Simulation summary

hybrid DFT (HSE06) gives an N vacancy near the interface, SiO2 on Si3N4 (z = 2.4 Å into a-Si3N4 (z = 0 at interface 2), bonding neighbors: 3 Si) (remark: one site in one model; shallow levels aren't counted) a stable charge with the Fermi level at the VBM of amorphous Si3N4 of 1 e and a stable charge with the Fermi level at the CBM of amorphous Si3N4 of -1 e.